{"compound": "ZnNdAsO", "space_group": "P4/nmm, #129", "method": "r²SCAN", "quadrupole coupling size (As) [MHz]": 0.576, "highest NQR line (As) [MHz]": 0.288, "field gradient Vzz (O) [×10²¹ V/m²]": 0.67, "field gradient's asymmetry (O)": 0.00, "quadrupole coupling size (O) [MHz]": 0.415, "highest NQR line (O) [MHz]": 0.124}
{"compound": "Sc4AsPS2", "space_group": "P2/m", "method": "r²SCAN", "shear modulus [GPa]": 67.7, "Young's modulus [GPa]": 165, "Poisson ratio": 0.22, "density [g/cm³]": 3.88, "hydrostatic bulk modulus [GPa]": 98.4, "universal anisotropy index": 0.37}
{"compound": "OsBaK2O5", "space_group": "Immm, #71", "method": "r2SCAN shifted to the HSE06 gap", "theoretical onset above band gap [eV]": 0.25, "onset of direct absorption at 10 per μm [eV]": 2.33, "direct absorption at 589 nm [per μm]": 0.00, "efficiency of an ideal solar cell 0.5 μm thick by direct absorption [%]": 16.1}
{"compound": "C12H14O16Zn3", "space_group": "P-1, #2", "method": "r2SCAN+rVV10", "mean electron effective mass [m_e]": 6.30}
{"compound": "Sb3AsS6", "space_group": "P21/m", "method": "r2SCAN+rVV10", "volume [Å³/atom]": 24.7}
{"compound": "NbMg30CaO32", "space_group": "P4/mmm, #123", "method": "r²SCAN", "mean electron effective mass [m_e]": 0.37}
{"compound": "V5WRu4", "space_group": "P4/mmm", "method": "r²SCAN", "mean interband ε2 from 800 to 2500 nm": 44}
{"compound": "ScZr2NbO", "space_group": "P4/mmm", "method": "r²SCAN", "colour CIELAB (L*)": 81, "colour CIELAB (a*)": -2, "colour CIELAB (b*)": 5, "colour CIELAB (C*)": 6}
{"compound": "Ru2ZrY", "space_group": "P4/mmm, #123", "method": "r²SCAN", "field gradient Vzz (Ru) [×10²¹ V/m²]": 0.59, "field gradient's asymmetry (Ru)": 0.00, "quadrupole coupling size (Ru) [MHz]": 6.55, "highest NQR line (Ru) [MHz]": 1.96}
{"compound": "SbNS2Cl6", "space_group": "Immm, #71", "system": "Mössbauer hyperfine parameters of 121Sb", "method": "r2SCAN+rVV10", "isomer shift against InSb (Sb) [mm/s]": 4.70, "quadrupole coupling (Sb) [mm/s]": 0.87, "field gradient Vzz (Sb) [×10²¹ V/m²]": -1.98, "field gradient's asymmetry (Sb)": 0.31}
{"compound": "Zn9Au2Ca3", "space_group": "Immm, #71", "method": "r²SCAN", "states at Fermi level with spin-orbit coupling [per eV per atom]": 0.35}
{"compound": "Cr2Ho2C3", "space_group": "C2/m, #12", "method": "r²SCAN", "volume [Å³/atom]": 13.2}
{"compound": "C9H10N2O", "space_group": "P-1, #2", "method": "r2SCAN+rVV10", "electron density of states mass [m_e]": 8.0, "effective density of conduction states at 300 K [per cm³]": 5.7e+20, "distance to the next conduction band [eV]": 0.01, "hole mass [m_e]": 6.9, "hole density of states mass [m_e]": 6.4, "effective density of valence states at 300 K [per cm³]": 4.1e+20}
{"compound": "KAt", "space_group": "Fm-3m, #225", "method": "r2SCAN+rVV10", "energy above hull [meV/atom]": 0.0, "density [g/cm³]": 4.47, "formation energy with spin-orbit coupling [eV/atom]": -1.375}
{"compound": "RuRhS4", "space_group": "P21/c, #14", "method": "r²SCAN", "plasma frequency [eV]": 1.64, "rms Fermi velocity [×10⁵ m/s]": 2.36, "resistivity times mean free path [×10⁻¹⁶ Ω m²]": 47.3, "lowest plasma frequency [eV]": 0.99, "highest plasma frequency [eV]": 2.32, "resistivity times mean free path along best axis [×10⁻¹⁶ Ω m²]": 26.1}
{"compound": "C10H8Dy2N4O14S", "space_group": "C2/c, #15", "method": "r2SCAN+rVV10 shifted to the HSE06 gap", "refractive index at 589 nm (at 35° from a)": 1.57, "refractive index at 589 nm (along b)": 1.82, "refractive index at 589 nm (at 16° from c)": 1.86}